Computed values

| Formula | Space group | Theory | Remark | Alloy formation enthalpy from the I4/mmm parent compounds HfRh2Ga and ZrRh2Ga [meV atom⁻¹] |
|---|---|---|---|---|
| orthorhombic HfZr2Rh6Ga3 | Immm | AM05 | doubtful: it includes the strain energy of another functional's geometry | -0.206 |